Calculated properties

Task: estimate the r²SCAN, against HSE06's band edges result for K on Ba's site in Ba2InNbO6 (Fm-3m).
Answer: depth of the impurity acceptor level above the top of the valence band 0.58 eV and depth of the defect's deepest level from the nearer band edge 0.58 eV

Task: estimate the r2SCAN result for Ti3TaAl2 (No. 187).
Answer: bulk modulus K 137 GPa